Al$_{0.5625}$Ga$_{0.4375}$N/Al$_{0.4375}$Ga$_{0.5625}$N heterostructure, pseudomorphic on GaN(0001) | HSE06+SOC | band offset CBM(Al$_{0.4375}$Ga$_{0.5625}$N) − CBM(Al$_{0.5625}$Ga$_{0.4375}$N) -0.165 eV | computed band gap E$_{g}$ of Al$_{0.5625}$Ga$_{0.4375}$N 4.217 eV | computed band gap E$_{g}$ of Al$_{0.4375}$Ga$_{0.5625}$N 4.003 eV
La$_{0.5}$Y$_{0.5}$Sc$_{0.75}$In$_{0.25}$O$_{3}$/barium stannate heterostructure, pseudomorphic on La$_{0.5}$Y$_{0.5}$Sc$_{0.75}$In$_{0.25}$O$_{3}$(001) | a dielectric-dependent hybrid+SOC (remark: this method failed a lab check: barrier for electrons) | band offset CBM(BaSnO$_{3}$) − CBM(La$_{0.5}$Y$_{0.5}$Sc$_{0.75}$In$_{0.25}$O$_{3}$) -3.576 eV
Hg$_{0.0625}$Mg$_{0.9375}$S$_{0.6875}$Se$_{0.3125}$/Hg$_{0.5}$Zn$_{0.5}$S$_{0.625}$Se$_{0.375}$ heterostructure, pseudomorphic on GaAs(001) | HSE06+SOC | band offset CBM(Hg$_{0.5}$Zn$_{0.5}$S$_{0.625}$Se$_{0.375}$) − CBM(Hg$_{0.0625}$Mg$_{0.9375}$S$_{0.6875}$Se$_{0.3125}$) -1.272 eV | band offset VBM(Hg$_{0.0625}$Mg$_{0.9375}$S$_{0.6875}$Se$_{0.3125}$) − VBM(Hg$_{0.5}$Zn$_{0.5}$S$_{0.625}$Se$_{0.375}$) -0.907 eV | computed band gap E$_{g}$ of Hg$_{0.0625}$Mg$_{0.9375}$S$_{0.6875}$Se$_{0.3125}$ 3.421 eV | computed band gap E$_{g}$ of Hg$_{0.5}$Zn$_{0.5}$S$_{0.625}$Se$_{0.375}$ 1.242 eV
ZnS$_{0.5}$Te$_{0.5}$/AlAs$_{0.0625}$P$_{0.75}$Sb$_{0.1875}$ heterostructure, pseudomorphic on Ge(110) | HSE06+SOC (remark: this method failed a lab check: barrier for electrons) | band offset CBM(AlAs$_{0.0625}$P$_{0.75}$Sb$_{0.1875}$) − CBM(ZnS$_{0.5}$Te$_{0.5}$) -0.434 eV